Calculated properties

the reaction 1/3 AlH3(N(CH3)3)(g) + 1/4 [CuCl]4(g) → Cu(s) + 1/3 AlCl3(g) + 1/3 N(CH3)3(g) + 1/2 H2(g)
functional: optB88-vdW//rev-vdW-DF2
remark: this method missed its lab check, putting depositions too far uphill
reaction energy (electronic): -1.09 eV
reaction free energy at 200 °C with each gas at 1 bar: -1.39 eV
reaction free energy at 300 °C with each gas at 1 bar: -1.45 eV
reaction free energy at 400 °C with each gas at 1 bar: -1.51 eV

reaction Co(iPr-amd)2(g) + 2 SiH4(g) → CoSi2(s) + 2 CH3CH(CH3)NC(CH3)NC(CH3)CH3(g) + 5 H2(g), iPr-amd: N,N'-diisopropylacetamidinate
functional: RPBE//rev-vdW-DF2
remark: this method missed its lab check, putting depositions too far uphill
reaction energy (electronic): -1.07 eV
reaction free energy at 200 °C with each gas at 1 bar: -4.08 eV
reaction free energy at 300 °C with each gas at 1 bar: -4.61 eV
reaction free energy at 400 °C with each gas at 1 bar: -5.16 eV

reaction WBr5(g) + 15/17 (CH3)3CNH2(g) → W(s) + 20/17 CH3CCH(g) + 0.4412 N2(g) + 5 HBr(g)
functional: optB88-vdW//rev-vdW-DF2
remark: this method missed its lab check, putting depositions too far uphill
reaction energy (electronic): 5.30 eV
reaction free energy at 200 °C with each gas at 1 bar: 1.36 eV
reaction free energy at 300 °C with each gas at 1 bar: 0.69 eV
reaction free energy at 400 °C with each gas at 1 bar: 0.02 eV

the reaction Ni(iPr-dad)2(g) + 25 O3(g) → Ni(s) + 12 CO2(g) + 4 HCN(g) + 13 H2(g) + 25 O2(g) + H2O(g), iPr-dad: 1,4-diisopropyl-1,4-diazabutadiene
functional: rev-vdW-DF2
remark: this method missed its lab check, putting depositions too far uphill
reaction energy (electronic): -72.55 eV
reaction free energy at 200 °C with each gas at 1 bar: -94.29 eV
reaction free energy at 300 °C with each gas at 1 bar: -98.32 eV
reaction free energy at 400 °C with each gas at 1 bar: -102.31 eV

reaction MoO2Cl2(g) + 9 SiH2I2(g) → MoSi2(s) + 2 SiI3OH(g) + 4 SiHI3(g) + SiCl2(g) + 6 H2(g)
functional: rev-vdW-DF2
remark: this method missed its lab check, putting depositions too far uphill
reaction energy (electronic): -3.17 eV
reaction free energy at 200 °C with each gas at 1 bar: -4.33 eV
reaction free energy at 300 °C with each gas at 1 bar: -4.57 eV
reaction free energy at 400 °C with each gas at 1 bar: -4.83 eV